Simulation summary

Tl2Se5 in I4/m
functional: r2SCAN meta-GGA
formation energy per atom: -0.12 eV atom⁻¹